Calculated properties

* ScTe3 (space group #11): r²SCAN+rVV10 modulus of rigidity (G) 15 GPa, elastic modulus 39 GPa